DFT results

crystal  space group  method  CIELAB lightness L*  CIE a*  CIE b*  C*_ab
hexagonal InNb6Te8  P-6, no. 174  DFT (r2SCAN)  73  0.00  2  2